rhombohedral ordered In0.75Ga0.25As0.75Sb0.25 [R3m], Fe_Ga, 1 in 4 / PBEsol (remark: doubtful: the moment doesn't fit the electron count, so bands are partly filled on this k-mesh) / net spin moment of the cell 3.222 μB / largest spin moment on one atom 2.615 μB
15R-carborundum, Ir_Si (site 2 of 5), 1 in 20 / r2SCAN (remark: doubtful) / net spin moment of the cell 0.219 μB / largest spin moment on one atom 0.072 μB
trigonal SnSi11 [P31m], Va_Si⁰ (site 5 of 5), 36-atom cell / optPBE-vdW (remark: doubtful) / net spin moment of the cell 0.496 μB / largest spin moment on one atom 0.090 μB
Ga8AsSb7 [Amm2], neutral As interstitial, 32-atom cell / r2SCAN / net spin moment of the cell 1 μB / largest spin moment on one atom 0.317 μB